| crystal | space group | theory | result |
|---|---|---|---|
| intermetallic La4Ni2Ag5 | P2/m, monoclinic | DFT-r2SCAN | resistivity × MFP, worst axis 24.5 ×10⁻¹⁶ Ω m² |
| Ba5Ag2In | I4/mcm | DFT-r2SCAN | resistivity × MFP, worst axis 66.0 ×10⁻¹⁶ Ω m²; spin polarization of the current -9 % |
| CrAu8Zn2 | C2/m | DFT-r2SCAN | resistivity × MFP, worst axis 13.1 ×10⁻¹⁶ Ω m²; spin polarization of the current 13 % |
| intermetallic Mg12InGa6 | R-3, rhombohedral | DFT-r2SCAN | resistivity × MFP, worst axis 15.8 ×10⁻¹⁶ Ω m² |
| In4Ga2Bi3 | P-1 | r2SCAN+rVV10 | resistivity × MFP, worst axis 20.1 ×10⁻¹⁶ Ω m² |
| CaWB3 | P21/m | DFT-r2SCAN | resistivity × MFP, worst axis 31.7 ×10⁻¹⁶ Ω m² |
| intermetallic MgAg12In3 | P4/mmm, tetragonal | DFT-r2SCAN | resistivity × MFP, worst axis 12.1 ×10⁻¹⁶ Ω m² |
| thallium copper scandium selenide TlCuScSe3 | P21/m, monoclinic | r2SCAN+rVV10 | resistivity × MFP, worst axis 110 ×10⁻¹⁶ Ω m² |
| intermetallic Ca3Cu8Sn4 | P63mc, hexagonal | DFT-r2SCAN | resistivity × MFP, worst axis 32.5 ×10⁻¹⁶ Ω m² |
| zirconium iron silicide Zr6FeSi2 | P-62m, hexagonal | DFT-r2SCAN | resistivity × MFP, worst axis 24.5 ×10⁻¹⁶ Ω m²; spin polarization of the current 18 % |
| yttrium iridium silicide Y3Ir7Si4 | C2/m, monoclinic | DFT-r2SCAN | resistivity × MFP, worst axis 52.8 ×10⁻¹⁶ Ω m² |
| lanthanum zinc oxide La4Zn2O | I4/mmm, tetragonal | DFT-r2SCAN | resistivity × MFP, worst axis 35.7 ×10⁻¹⁶ Ω m² |
| intermetallic La6AuSn2 | P-62m, hexagonal | DFT-r2SCAN | resistivity × MFP, worst axis 53.8 ×10⁻¹⁶ Ω m²; spin polarization of the current 70 % |
| hafnium cobalt germanide Hf4Co4Ge7 | I4/mmm, tetragonal | DFT-r2SCAN | resistivity × MFP, worst axis 42.0 ×10⁻¹⁶ Ω m² |
| NiPd9Zn2 | P4/mmm | DFT-r2SCAN | resistivity × MFP, worst axis 11.4 ×10⁻¹⁶ Ω m²; spin polarization of the current 18 % |
| Zr4PN2S | P-6m2, hexagonal | DFT-r2SCAN | resistivity × MFP, worst axis 24.3 ×10⁻¹⁶ Ω m² |
| lanthanum rhodium arsenide La3Rh7As4 | C2/m, monoclinic | DFT-r2SCAN | resistivity × MFP, worst axis 29.8 ×10⁻¹⁶ Ω m² |
| zirconium carbide Zr2C | P-3m1, trigonal | DFT-r2SCAN | resistivity × MFP, worst axis 32.0 ×10⁻¹⁶ Ω m² |
| Y7SiSe5 | Cmcm, orthorhombic | DFT-r2SCAN | resistivity × MFP, worst axis 44.5 ×10⁻¹⁶ Ω m² |
| Zr3TiN4 | R-3m | DFT-r2SCAN | resistivity × MFP, worst axis 8.73 ×10⁻¹⁶ Ω m² |
| intermetallic Fe6Pd12Au | R-3, rhombohedral | DFT-r2SCAN | resistivity × MFP, worst axis 14.3 ×10⁻¹⁶ Ω m²; spin polarization of the current 82 % |
| yttrium gold germanide YAuGe | P63mc, hexagonal | DFT-r2SCAN | resistivity × MFP, worst axis 295 ×10⁻¹⁶ Ω m² |
| intermetallic BaAg2In5 | Immm, orthorhombic | DFT-r2SCAN | resistivity × MFP, worst axis 23.1 ×10⁻¹⁶ Ω m² |
| nickel palladium tin silicide Ni2Pd2SnSi | P4mm, tetragonal | DFT-r2SCAN | resistivity × MFP, worst axis 31.5 ×10⁻¹⁶ Ω m² |